Computed values

At the PBEsol on rescaled r2SCAN geometries level, an interstitial B atom (B<sub>i</sub>) in cubic Pt in Fm-3m (in equilibrium with B<sub>2</sub>H<sub>6</sub> and H<sub>2</sub> at 1 bar each, compound phases excluded) (remark: the same calculation in r2SCAN missed its lab check on heats of solution; run without spin, though r2SCAN would give the crystal moments; beyond the dilute limit, so only a formal value) shows a log10 of the solubility in B atoms per host atom (100 °C) of 9.6, a log10 of the solubility in B atoms per host atom (400 °C) of 7.6 and a log10 of the solubility in B atoms per host atom (800 °C) of 6.8.

According to r²SCAN, B trapped at a vacancy in Ru in P63/mmc (vacancies in equilibrium, under 1 bar each of B2H6 and H2, if no compound forms) (remark: not checked against measurements) has a log10 of the solubility in B atoms per host atom (100 °C) of -18.9, a log10 of the solubility in B atoms per host atom (400 °C) of -7.4 and a log10 of the solubility in B atoms per host atom (800 °C) of -2.0.

According to RPBE on rescaled r2SCAN geometries, an interstitial B atom (B<sub>i</sub>) in cubic RhAl in Pm-3m (in equilibrium with B<sub>2</sub>H<sub>6</sub> and H<sub>2</sub> at 1 bar each, compound phases excluded) (remark: not checked against measurements) has a log10 of the solubility in B atoms per host atom (100 °C) of -42.6, a log10 of the solubility in B atoms per host atom (400 °C) of -21.3 and a log10 of the solubility in B atoms per host atom (800 °C) of -11.3.

According to r²SCAN, the B–vacancy complex in cubic Ir in Fm-3m (equilibrium vacancies, 1 bar B<sub>2</sub>H<sub>6</sub> + 1 bar H<sub>2</sub>, compound formation excluded) (remark: not checked against measurements; beyond the dilute limit, so only a formal value) has a log10 of the solubility in B atoms per host atom (800 °C) of -0.3.